Na4CuAgSb2 (space group Pmma), neutral Ag vacancy, Ag-rich by r2SCAN+rVV10 => formation energy 0.99 eV
Nb₂TiYS₆ (space group No. 182) by r2SCAN meta-GGA => bulk modulus 83 GPa
Lu3CuSiS7 (space group P63) by an optimally tuned hybrid (PBE-based) => tuned share of exact exchange at short range 29.6 %, spread of the Wannier function that it's tuned on 2.64 Å²
Bi2TiO5 (space group Cmc21) by r2SCAN meta-GGA => formation energy -2.07 eV per atom
ScLaGe (space group No. 139) by r2SCAN meta-GGA => largest atomic moment 0.26 μB, magnetisation 0.15 T, size of the spin polarisation at Fermi level 61 %, lead of parallel spins over the best other order 8 meV per magnetic atom
LaInSb (space group P4/nmm), no spin by r2SCAN+rVV10 => volume 31.3 Å³ per atom
In₂AgKS₄ (space group No. 121) by DFT (PBEsol) => net magnetic moment 0.00 μB per atom
InNaN (space group No. 194) by HSE06 hybrid DFT => calculated band gap 0.00 eV